Calculated properties

| Formula | Symmetry | Method | Formation energy per atom [eV per atom] |
|---|---|---|---|
| LiCuFeS2 | P21/m | DFT-r2SCAN | -0.74 |
| NaCoPO4 | Pc | DFT-PBE | -1.82 |
| As2BaCo2O8 | R-3 | DFT-r2SCAN | -1.74 |
| Dy3PbC | Pm-3m | r²SCAN+rVV10 | -0.73 |